According to r2SCAN meta-GGA, Mn₁₂Zn₄CN₃ [P4/mmm] has a local magnetic moment on C of 0.23 μB.

According to r2SCAN+rVV10, CH₆O₈P₂Pu [P2₁/c] has a local magnetic moment on Pu of 3.55 μB.

At the r2SCAN meta-GGA level, KEuCu₂F₈ [I422] shows a local magnetic moment on Eu of 5.96 μB, a local magnetic moment on Cu of 0.75 μB and a local magnetic moment on F of 0.05 μB.

At the r2SCAN meta-GGA level, V2CrMn [P4/mmm] shows a local magnetic moment on V of -1.42 μB, a local magnetic moment on Cr of 1.77 μB and a local magnetic moment on Mn of 2.17 μB.

According to r2SCAN+rVV10, Cs₂PaBr₅Cl [I4mm] has a local magnetic moment on Pa of 0.93 μB.

According to r2SCAN+rVV10, La₄CoN [C2/m] has a local magnetic moment on Co of 0.04 μB.

According to r2SCAN+U, CdVO₃ [Pnma] has a local magnetic moment on V of 0.73 μB.

At the r2SCAN meta-GGA level, YSc₆Zr [P6̄m2] shows a local magnetic moment on Y of 0.27 μB and a local magnetic moment on Zr of 0.59 μB.

According to r2SCAN meta-GGA, BaLa2Ru [R3m] has a local magnetic moment on Ba of -0.05 μB.

At the r2SCAN+rVV10 level, CaEuH₂I₂ [P4mm] shows a local magnetic moment on Eu of 6.69 μB.

At the r2SCAN meta-GGA level, MnRu3Al2 [Cmmm] shows a local magnetic moment on Mn of 3.20 μB.

At the r2SCAN meta-GGA level, NpAm₄O₁₀ [I4/mmm] shows a local magnetic moment on Np of 2.32 μB.